Calculated properties

With GGA-PBEsol, we obtain for Zr2CoGe (P2_1/m) a density of states N(E) averaged over approximately E_F ± 0.2 eV of 0.928 states/eV per atom, a Voigt–Reuss–Hill shear modulus of 57.64 GPa, a modulus of elasticity (Hill average) of 152.7 GPa, a polycrystalline Poisson's ratio ν (Hill average) of 0.325, a longitudinal wave velocity of the polycrystalline aggregate of 5.426 km s⁻¹ and a S-wave velocity of the polycrystalline material of 2.765 km s⁻¹.